Crystal & Space group & Functional & Drude plasma energy ħΩ_p [eV] & rms Fermi velocity ⟨v_F²⟩^(1/2) [×10⁵ m/s] & ρλ [×10⁻¹⁶ Ω m²] & ħω_p,min [eV] & Drude plasma energy (maximum over directions) [eV] & ρ_0λ along the best axis [×10⁻¹⁶ Ω m²] \\
\hline
Pt1 Ru5 & #189 & r2SCAN & 5.10 & 4.42 & 9.11 & 4.26 & 6.46 & 5.86 \\